unsupported (101) nanosheet comprising 8 cationic layers of orthorhombic Pca21-HfO2, [001] polar axis, 1 N per 36 Å² cell replacing O on the positive side, each paired with one H⁺ added to the negative side by r²SCAN+rVV10 (remark: not checked against measurements) → ECoN in cation layer 7 (numbered from the positive face of the polarization) 6.5, ECoN in cation layer 8 (numbered from the positive face of the polarization) 5.1